* BiNi2SnO6 [R3]: r2SCAN meta-GGA E_f -1.31 eV/atom
* Hf0.35Mo0.65Se2 [R3m], random alloy: r²SCAN+rVV10 E_f -0.89 eV/atom
* BiPCl [C2/m]: r²SCAN+rVV10 E_f -0.55 eV/atom
* Ru0.75V0.25O2 [P42/mnm], random alloy: r²SCAN+U E_f -1.57 eV/atom
* Co0.767Ni0.233Al [Pm-3m], random alloy: r2SCAN meta-GGA E_f -0.56 eV/atom
* CoNb4S8 [P63/mmc]: r2SCAN meta-GGA E_f -1.21 eV/atom
* Al0.923B0.077As [F-43m], random alloy: r2SCAN meta-GGA E_f -0.54 eV/atom
* La5B2N6 [C2/m]: r2SCAN meta-GGA E_f -1.54 eV/atom
* CsAgI2Br6 [P1]: r²SCAN+rVV10 E_f -0.51 eV/atom
* Cu2CdSi0.75Ge0.25S4 [Pmn21], random alloy: r2SCAN meta-GGA E_f -0.61 eV/atom
* Hg0.633Ru0.367S [F-43m], random alloy: r²SCAN+rVV10 (remark: The cell didn't keep the structure that is given, since its atoms moved up to 1.6 Å from their sites, so its values are those of a distorted form) E_f -0.11 eV/atom
* Sr3Ga2As4 [C2/c]: r²SCAN+rVV10 E_f -1.06 eV/atom